DFT results

Zr₄C₂SeS (space group P-6m2, #187), m/n superlattice, m = 1, n = 1 by PBEsol -> calculated energy gap 0.00 eV
GaSbAl2N2As2 (space group P3m1), 2 + 2 superlattice by PBE -> volume per atom 19.5 A^3/atom
ScSbSe₂Te, 2D sheet, parallel-stacked bilayer, Te on top of Sb by LDA+SOC (remark: doubtful) -> work function φ 4.18 eV
AuNiPdIn (space group P3m1) by PBEsol -> E_f 0.10 eV/atom
HfVAl₂Sb₂ (space group F222, #22) by PBEsol -> mass density 7.918 g/cc, mean nearest-neighbour (NN) spacing 2.761 angstrom, cell length a 5.286 angstrom, unit cell dimension b 9.018 angstrom, lattice parameter c 9.272 angstrom, mean interatomic distance between hafnium and its 10 nearest neighbouring atoms 2.917 angstrom
CrMoN₂ (space group P3m1, #156), m/n superlattice, m = 4, n = 4 by SevenNet-0 (machine-learned potential) -> E_f -0.46 eV/atom
NbMoSe₂S₂ (space group Cm, #8), m/n superlattice, m = 1, n = 1 by r2SCAN (remark: doubtful) -> density of states N(E) averaged over approximately E_F ± 0.4 eV 0.427 states/eV per atom
CoBr₂ (cobalt bromide), 2D sheet, 2L, θ = 0°, Br aligned over a deeper Br atom by HSEsol (remark: doubtful: the run may have ended in a false, metastable or unconverged electronic or spin state) -> calculated energy gap 3.22 eV
MoSSe, 2D sheet by r2SCAN (remark: doubtful: it includes the strain energy of another functional's geometry) -> E_f -0.86 eV/atom
Fe₄CoNiPt₂ (space group Pmmm, #47), m/n superlattice, m = 1, n = 1 by PBEsol -> volume per atom 12.2 A^3/atom
WMoS2Te2 (space group P3m1) by LDA -> volume per atom 20.0 A^3/atom
MgZnCd₂O₄ (space group Pmma, #51), m/n superlattice, m = 2, n = 2 by PBEsol -> volume per atom 11.6 A^3/atom
GeSc₂Se₂Te₂, 2D sheet by r2SCAN (remark: doubtful) -> E_vac − E_VBM 5.41 eV
Al₂AsP (space group Pmmn, #59), m/n superlattice, m = 2, n = 2 by PET-OMAD-S (machine-learned potential) -> E_f -0.30 eV/atom
CdMgZn₂Se₂S₂ (space group P3m1, #156), m/n superlattice, m = 2, n = 2 by PBEsol -> volume per atom 23.0 A^3/atom
TiSe₂ (titanium diselenide), 2D sheet, parallel-stacked bilayer, Se on top of Ti by PBE (remark: doubtful) -> electron affinity χ 5.77 eV
ZrHfTiPdSi4 (space group Pm), 2 + 2 superlattice by PBEsol -> E_f -0.68 eV/atom
TaNbW₂S₄Se₄ (space group Pm, #6), m/n superlattice, m = 1, n = 1 by r2SCAN+D3(BJ) -> E_f -0.94 eV/atom
HfZrTi₂O₈ (space group P2, #3), m/n superlattice, m = 1, n = 1 by PBEsol -> calculated energy gap 2.74 eV
HfZrS₂SeTe (space group Pm, #6), m/n superlattice, m = 2, n = 2 by LDA (remark: doubtful: it includes the strain energy of another functional's geometry) -> E_f -1.37 eV/atom
C15 HfZn2 (space group Fd-3m) by LDA (remark: doubtful: the average over energy may be far from the value at the Fermi level itself, and can even change the other way) -> density of states N(E) averaged over approximately E_F ± 0.4 eV 0.896 states/eV per atom
TaSb₂ (tantalum diantimonide) (space group C2/m, #12) by WC -> density of states N(E) averaged over approximately E_F ± 0.4 eV 0.198 states/eV per atom
A-type scandia by PBEsol -> mass density 4.239 g/cc, mean nearest-neighbour (NN) spacing 2.093 angstrom, cell length a 3.356 angstrom, lattice parameter c 5.538 angstrom, mean interatomic distance between scandium and its 7 nearest neighbouring atoms 2.200 angstrom; vs lab value: Sc2O3 (Ia-3): density = 3.86 g/cm³ (calculated theoretical (pore-free) density)
VNbAsP (space group Imm2, #44) by PBEsol -> mass density 6.887 g/cc, mean nearest-neighbour (NN) spacing 2.444 angstrom, cell length a 3.251 angstrom, unit cell dimension b 3.348 angstrom, lattice parameter c 11.06 angstrom, mean interatomic distance between vanadium and its 6 nearest neighbouring atoms 2.456 angstrom
WSeS (tungsten sulfoselenide) (space group P-3m1, #164), m/n superlattice, m = 2, n = 2 by GFN1-xTB (tight binding) -> m_e* 0.68 m₀
Fe₂CoPt₃Ni₂ (space group Pmm2, #25) by PBE -> density of states N(E) averaged over approximately E_F ± 0.4 eV 0.855 states/eV per atom, spin polarisation of the electronic states near the Fermi level -45.43 %, maximum local spin moment 3.057 μ_B
KNaLi2Cl2I2 (space group R3m), 1 + 1 superlattice by PBE+D3 -> m_e* 0.40 m₀
Cd₂SeSO₈ (space group C2/m, #12), m/n superlattice, m = 2, n = 2 by PBE -> volume per atom 14.5 A^3/atom
CsCaCl₃ (cesium calcium chloride) (space group P6₃/mmc, #194) by PET-OMAD-S+D3(BJ) (machine-learned potential) -> volume per atom 29.4 A^3/atom
ScBiSe₂Te, 2D sheet, parallel-stacked bilayer, Te on top of Se by LDA -> adhesion energy between the two layers 0.163 J m-2
Ti₂Ta₂CN (space group Cmm2, #35), m/n superlattice, m = 2, n = 2 by PET-OMat-S (machine-learned potential) -> E_f -0.88 eV/atom
Nb₂Mo₂W₂IrPt (space group P1, #1), m/n superlattice, m = 2, n = 2 by LDA -> E_f -0.19 eV/atom